First-principles data

At the OFR2 level, TaAlSe2S2 (No. 2) (remark: doubtful: it includes the strain energy of another functional's geometry) shows an energy of mixing from AlTaS4 and AlTaSe4 in the P2/m structure of 5.212 meV/atom. At the rev-vdW-DF2 level, TaAlSe3S (No. 12) (remark: doubtful: the cell and its end members may not have kept one structure) shows an energy of mixing from AlTaS4 and AlTaSe4 in the P2/m structure of 0.312 meV/atom.